Calculated properties

SrNb2O4 (Pbcm, #57); r2SCAN, Reuss's bound at 300 K; r2SCAN Reuss-averaged bulk modulus at 300 K 153.5 GPa
V2GaC (P63/mmc); r2SCAN, Reuss's bound at 300 K; r2SCAN Reuss-averaged bulk modulus at 300 K 181.1 GPa
HfZrFe4 (F-43m, #216); r2SCAN, Reuss's bound at 300 K; r2SCAN Reuss-averaged bulk modulus at 300 K 140.8 GPa
Al2GeTe (I-42d, #122); r2SCAN+rVV10, Reuss's bound at 300 K; r2SCAN Reuss-averaged bulk modulus at 300 K 55.9 GPa
ZnMnSnO4 (P4_122, #91); r2SCAN, Reuss's bound at 300 K; r2SCAN Reuss-averaged bulk modulus at 300 K 149.8 GPa
LaCoNiAs2 (I-4m2); r2SCAN, Reuss's bound at 300 K; r2SCAN Reuss-averaged bulk modulus at 300 K 93.1 GPa
Mo2GaC MAX phase (P63/mmc); r2SCAN, Reuss's bound at 300 K; r2SCAN Reuss-averaged bulk modulus at 300 K 194.6 GPa
CaAl2Si6O16 (P1, #1); r2SCAN, Reuss's bound at 300 K; r2SCAN Reuss-averaged bulk modulus at 300 K 59.3 GPa
NaNb3O8 (P2_1/c, #14); r2SCAN, Reuss's bound at 300 K; r2SCAN Reuss-averaged bulk modulus at 300 K 98.4 GPa
CaYZn10 (Pmmm); r2SCAN, Reuss's bound at 300 K; r2SCAN Reuss-averaged bulk modulus at 300 K 74.9 GPa
palladosilicide (Pd2Si); r2SCAN, Reuss's bound at 300 K; r2SCAN Reuss-averaged bulk modulus at 300 K 176.3 GPa
MnCoGa (I4mm, #107); r2SCAN, Reuss's bound at 300 K; r2SCAN Reuss-averaged bulk modulus at 300 K 141.7 GPa